DFT results

[PET-OMat-S (machine-learned potential)] AlIn7P7As (Pm): formation energy from the elements = -0.3 eV atom⁻¹
[r2SCAN+rVV10] Al2GaScN4 (Cm) (remark: doubtful: it includes the strain energy of another functional's geometry): formation energy from the elements = -1.5 eV atom⁻¹